Computed values

sodium chloride (Fm3̄m), in tension along [110], other stresses relaxed / r2SCAN (remark: past the first instability in r2SCAN) / transverse strain ε_[001] under an applied tensile strain of 28.7% -4.7 % / transverse strain ε_[001] under an applied tensile strain of 30% -4.9 % / transverse strain ε_[001] under an applied tensile strain of 32.5% -5.3 % / transverse strain ε_[001] under an applied tensile strain of 35% -5.5 % / transverse strain ε_[001] under an applied tensile strain of 37.5% -5.9 %
indium arsenide (F4̄3m), under a constant hydrostatic pressure of 4 GPa, in tension along [111], other stresses relaxed, stress and strain counted from the hydrostatic state / r2SCAN / transverse strain ε_[11̄0] under an applied tensile strain of 15% -3.0 % / transverse strain ε_[11̄0] under an applied tensile strain of 17.5% -3.3 % / transverse strain ε_[11̄0] under an applied tensile strain of 20% -3.4 % / transverse strain ε_[11̄0] under an applied tensile strain of 21.4% -3.4 % / transverse strain ε_[11̄0] under an applied tensile strain of 22.5% -3.4 % / transverse strain ε_[11̄0] under an applied tensile strain of 23.8% -3.4 %